Calculated properties

[HSE06] monoclinic Cu2CdSnSe2S2 in No. 5: theoretical smallest direct gap = 0.95 eV, density ρ = 5.21 g/cm3, formation energy with respect to competing phases = 3 meV per atom
[r2SCAN] tetragonal InGa3As4 in No. 121, (211)-oriented surface: surface energy σ = 0.79 J m⁻²
[r2SCAN+U] rhombohedral SrNi4O8 in No. 166: volumetric strain ΔV/V_0 due to filling with Li = -6.1 %, average lithium insertion voltage = 3.14 V, decomposition energy after filling with lithium (negative if stable) = 84 meV per atom, incorporated Li content x (atoms/f.u.) = 2, avg. E_bind per interstitial Li atom = 3.14 eV
[r2SCAN] ZnTi4N3 in P63/mmc, interstitial Co (remark: with the framework broken): E_b of one added Co atom = 0.12 eV